Computed values

compound & symmetry & case & functional & remark & result & experiment \\
\hline
CsCl-type LuAu & - & - & r²SCAN & - & density of states within about 0.2 eV of the Fermi level 0.456 states/eV per atom; mean Fermi velocity 7.897 10⁵ m/s & - \\
Sn$_3$ZrPtS$_7$ & I4mm, tetragonal & - & PBEsol & - & volume 22.8 Å³ per atom & - \\
K$_2$CuAs & Cmcm, orthorhombic & biaxially strained by -2.25% in the (001) plane & PBE & - & volume 28.1 Å³ per atom & - \\
LaCrO3 (lanthanum chromium oxide) & Pnma, orthorhombic & without spin polarization & r2SCAN+rVV10 & doubtful: it includes the strain energy of another functional's geometry & energy relative to the ferromagnetic start 1947 meV per Cr atom & - \\
Li2AgCd & F-43m & - & PBEsol & - & bulk modulus 49 GPa & - \\
NbSbBr & P3m1, trigonal & - & AM05 & - & calculated band gap 0.00 eV & - \\
Ru$_2$PtCoAl$_2$ & P4mm, tetragonal & - & SevenNet-0 (machine-learned potential) & - & lowest optical phonon at the zone centre (negative if imaginary) 66.06 cm⁻¹ & - \\
CdHgSe$_2$ & P$\bar{4}$m2, tetragonal & biaxially strained by -1% in the (001) plane & revPBE & - & calculated band gap 0.00 eV & - \\
Ca$_2$LaFeO$_6$ & R$\bar{3}$, rhombohedral & -3.6% (0001) biaxial strain, out-of-plane dimension fixed & PET-OMat-S (machine-learned potential) & - & energy relative to the unstrained cell 35.53 meV/atom; mean in-plane stress, positive in tension -12.59 GPa & - \\
ScLuAl$_2$O$_6$ & I$\bar{4}$2m, tetragonal & - & PBE & - & calculated band gap 3.03 eV & - \\
MnFePtCo$_5$ & Pmmm, orthorhombic & - & PBE & - & energy of formation -0.01 eV per atom & - \\
B20 RuSi & - & - & PET-OMat-S (machine-learned potential) & - & shear modulus (Hill average) 86.80 GPa; Young's modulus (Hill average) 226.2 GPa; elastic constant C11 260.1 GPa; elastic constant C12 157.4 GPa; elastic constant C44 123.3 GPa & - \\
cubic PbTiO$_3$ & Pm$\bar{3}$m, cubic & - & PBE & - & calculated band gap 1.66 eV & - \\
KNO$_3$ & R3m, rhombohedral & uniaxial [1$\bar{1}$00] strain of +3% & GW (G₀W₀@LDA) & - & calculated band gap 7.18 eV & - \\
NbMoS$_3$Se & P3m1, trigonal & under 0.5 GPa pressure & GFN1-xTB (tight binding) & doubtful: it relaxed to a cell whose proportions differ from the given one's by over 8% & volume 17.2 Å³ per atom & - \\
BeSO$_4$ & F$\bar{4}$3m, cubic & - & MACE-MPA-0 (machine-learned potential) & - & energy of formation -1.94 eV per atom & BeSO4 (I-4): formation enthalpy -286 kcal/mol (298 K) \\